DFT results

Q: What does PBEsol on HSE06 geometries give for the vacancy complexed with a H interstitial in diamond cubic Si (charge -1, spin 1, about C3v symmetry, nucleus: Si with 4 Si at 2.36 Å, 3.95 Å from the atom with the most spin, mean of 3 alike) (remark: the ground state is unsure; the isotropic part lacks core polarization)?
A: The isotropic ²⁹Si hyperfine coupling a is -9.59 MHz and the axial ²⁹Si hyperfine coupling b (A∥ = a + 2b) is -1.51 MHz.

Task: estimate the r²SCAN on HSE06 geometries result for Ti at the Si position complexed with a C monovacancy in 4H-SiC (4H polytype, charge -1, spin 1/2, on the hexagonal site of C and the quasi-cubic site of Si, about Cs symmetry, nucleus: Si with 3 C at 1.89 to 1.92 Å, 2.75 Å from the atom with the most spin, mean of 2 alike) (remark: the isotropic part lacks core polarization).
Answer: isotropic ²⁹Si hyperfine coupling a -171 MHz and axial ²⁹Si hyperfine coupling b (A∥ = a + 2b) -20.0 MHz